1. AuRhSr3Ba [Pmm2]: DFT-r2SCAN average bond length from Ba to its 10 closest atoms 3.587 angstrom
2. AgBaSbSe3 [P2_1/m]: DFT-PBEsol average bond length from Ba to its 10 closest atoms 3.416 angstrom